Simulation summary

According to harmonic transition-state theory on RPBE//rev-vdW-DF2, the reaction Ru(Me-amd)* → Ru* + Me-amd* on Ru(10-15) precovered with 13.3 O per nm² (1.35 nm² cell, Me-amd: N,N'-dimethylacetamidinate) (remark: the layer rearranges into a higher form than its reference, and a lower one may exist; the search may have missed a lower arrangement of the layer; no saddle, and the path may rise further; may be too fast, as any rise to the separated fragments isn't counted) has a log10 of the site-normalized backward rate constant in s⁻¹ at unit coverages, 300 °C of 12.1. At the HSE06-D3(BJ)//r2SCAN+rVV10 level, the reaction B2H6(g) → BH3* + BH3(g) (dissociative adsorption; one BH3 stays on the Ge atom) at the two atoms of one dimer (bare Ge and bare P) on Ge(001)-(2×1):H surface, apart from the reacting sites (surface supercell of 2.56 nm²) (remark: not checked against measurements) shows a reactant adsorption energy (negative if bound) of -0.32 eV, a reaction energy ΔE, separated reactants → separated products of 1.34 eV and a reaction energy at the most stable site found, from separated reactants to separated products of 0.68 eV. According to detailed balance with unit sticking on RPBE//rev-vdW-DF2, TiF3 adsorbed on the (131) surface of C54-phase TiSi2 with mixed Si/Ti termination (lattice parameters a < b < c) (remark: the same calculation in rev-vdW-DF2 missed its lab check on binding energies) has a log10 of the desorption rate constant in s⁻¹ at 200 °C of -13.8, a log10 of the desorption rate constant in s⁻¹ at 300 °C of -8.3 and a log10 of the desorption rate constant in s⁻¹ at 400 °C of -4.5. At the DFT (r2SCAN) level, an extra Ir atom in amorphous hydrogenated SiC (SiC:H) containing 42% H (electron chemical potential at midgap) (remark: not checked against measurements; the glass is a bond-switching model; no lower charge was tried) shows a most stable charge state of -1 e.